Calculated properties

HSE06 gives Ba4Sr5Mn8TiO27 [R3m] a calculated minimum direct band gap of 3.77 eV.